DFT results

NbWB₄ in P-6m2, hexagonal
functional: DFT-PBE
DOS near E_F (about ±0.4 eV): 0.240 states/eV per atom

Si₂CGe in P3m1, trigonal, +1% biaxial strain parallel to (0001)
functional: DFT-PBEsol
DOS near E_F (about ±0.4 eV): 0.177 states/eV per atom
strain energy E_s: 1.927 meV/atom
half-trace of the in-plane stress tensor (compression negative): 2.204 GPa

TaWMo₂Se₈ in P-6m2, hexagonal, (11-20) in-plane biaxial strain of -1.5%, no out-of-plane cell relaxation
functional: DFT (LDA)
DOS near E_F (about ±0.4 eV): 0.204 states/eV per atom

PtCoNi₂Si₈ in P4mm, tetragonal
functional: PW91
DOS near E_F (about ±0.4 eV): 0.217 states/eV per atom

VTaNb₂N₄ in P-6m2, hexagonal, P-6m2 atomic arrangement with 9% mixed pairs
functional: DFT (r2SCAN)
DOS near E_F (about ±0.4 eV): 0.135 states/eV per atom
E − E(P3m1 order, 9% unlike pairs): -0.022 meV/atom

Ta₅NbN₆ in Cm, monoclinic, under uniaxial strain of +3% in the [100] direction
functional: DFT (r2SCAN)
remark: doubtful
DOS near E_F (about ±0.4 eV): 0.107 states/eV per atom

PtSSe in P3m1, -2% uniaxial strain along [1-100]
functional: PBE+D3(BJ)
DOS near E_F (about ±0.4 eV): 0.210 states/eV per atom
strain energy E_s: 3.372 meV/atom
σ_uniaxial (tensile > 0): -2.908 GPa

Mo₃ReS₆Se₂ in P3m1, trigonal, +4.5% biaxial strain parallel to (0001)
functional: optB86b-vdW
remark: doubtful
DOS near E_F (about ±0.4 eV): 0.292 states/eV per atom

CdBi₂O₆ in P4₂/mnm, tetragonal, using the ZnBi₂O₆ cell parameters
functional: DFT-PBE
remark: doubtful
DOS near E_F (about ±0.4 eV): 0.115 states/eV per atom

CsKNO₈Br in I-4m2, tetragonal
functional: revPBE
remark: doubtful: the average over energy may be far from the value at the Fermi level itself, and can even change the other way
DOS near E_F (about ±0.4 eV): 0.636 states/eV per atom

Zr₃AlC₂ MAX phase in P6₃/mmc, hexagonal
functional: RPBE
DOS near E_F (about ±0.4 eV): 0.300 states/eV per atom

Zr3NbMo2N6 in Cm, +1% biaxial strain in the (010) plane, other dimensions held
functional: DFT (r2SCAN)
DOS near E_F (about ±0.4 eV): 0.238 states/eV per atom
strain energy E_s: 4.497 meV/atom
half-trace of the in-plane stress tensor (compression negative): 6.452 GPa

MnFeTi₄O₈ in F-43m, cubic, (001) in-plane biaxial strain of +2%, no out-of-plane cell relaxation
functional: DFT-PBE
remark: doubtful
DOS near E_F (about ±0.4 eV): 0.604 states/eV per atom
spin polarisation near the Fermi level: -61.34 %
largest on-site spin moment: 4.298 Bohr magnetons

CoNi₃Si₈ in Cmmm, orthorhombic, under uniaxial strain of +4.5% in the [010] direction
functional: DFT-PBE
DOS near E_F (about ±0.4 eV): 0.214 states/eV per atom

W₂MoO₉ in P4/mmm, tetragonal, 3 GPa
functional: DFT-PBE
remark: doubtful
DOS near E_F (about ±0.4 eV): 0.099 states/eV per atom

CuCr₂Se₄ in Fd-3m, cubic
functional: DFT (LDA)
DOS near E_F (about ±0.4 eV): 0.378 states/eV per atom
spin polarisation near the Fermi level: 63.21 %
largest on-site spin moment: 2.482 Bohr magnetons
observed: ordered moment = 2.8079 μB (spinel, for Cr, 4.2 K, B site)